Simulation summary

formula, space group, case, theory, remark, surface energy per unit area [J/m^2]
IrRu2Hf3, P4/mmm, "(101) slab, 9.2 Å film", r²SCAN, -, 2.6
Zn3RhCa2, P63/mmc, "(10-10) slab, 4.6 Å film", HSE, doubtful: it includes the strain energy of another functional's geometry, 0.7
AuKSe, Cmcm, "(010) slab, 8.1 Å film", HSE, -, 0.2
In4HgAs4Se, R3m, "(11-20) slab, 4.3 Å film", r²SCAN, -, 0.4
IrLaGe, P213, "(001) slab, 9.7 Å film", HSEsol+SOC, doubtful: it includes the strain energy of another functional's geometry, 1.5
Ga2V3TaC2, P3m1, "(11-20) slab, 5.9 Å film", SevenNet-0 (machine-learned potential), -, 2.3
Cu2Ac2O5, C2/m, "(100) slab, 12.7 Å film", r²SCAN, -, 0.6
Ni2CuIn, I-4m2, "(100) surface, 9.3 Å film", r²SCAN, -, 1.7
Hf4ScN4, I4/m, "(001) slab, 6.7 Å film", GGA-PBEsol, -, 1.7
Al4TaTi, Cmcm, "(010) slab, 12.2 Å film", r²SCAN, -, 1.9
NaCu4S4, P-3m1, "(11-20) surface, 3.8 Å film", GGA-PBEsol, -, 0.4
Ba3Na3AsSb2, P-62m, "(10-10) slab, 21.6 Å film", r²SCAN, -, 0.6